Calculated properties

1. (0001) slab in vacuum with 7 cation layers cleaved from bulk wurtzite GaN (space group P6_3mc), p(2×2), +P face capped with 3 OH⁻ and −P face with 3 H⁺, 1 Sc on Ga sites per 35 Å², dopants in the top cation layer of the −P face: one-shot HSE06 on r2SCAN+rVV10 orbitals and geometries (remark: not checked against measurements) solution energy (taking up rock-salt ScN and giving off wurtzite GaN) 1.218 eV per Sc